First-principles data

Q: What does HSE06 ΔSCF give for a Si atom (bonded to 1 H at 1.52 Å, 1 O at 1.72 Å and 3 Si at 2.36 to 2.43 Å; bonded to the added H; 0.5 Å into the Si from the interface) at interstitial H (charge -1; 0.1 Å into the Si from the interface) in a stack of SiO2 film on the Si(110) substrate (remark: atoms' shifts narrowly missed their lab check; one small model of the interface; the frozen core made Si's shifts 12% too large in test molecules)?
A: The core-level Si 2p binding-energy shift (relative to the mean line inside the Si without the defect) is -0.13 eV.